Calculated properties

HfZrS6, sheet | DFT-PBEsol | alloy formation energy referenced to the corresponding ZrS3 and HfS3 sheets: -0.028 meV atom⁻¹
ordered Hf0.25Zr0.75S3, two-dimensional structure | DFT-PBEsol | alloy formation energy referenced to the corresponding ZrS3 and HfS3 sheets: 0.082 meV atom⁻¹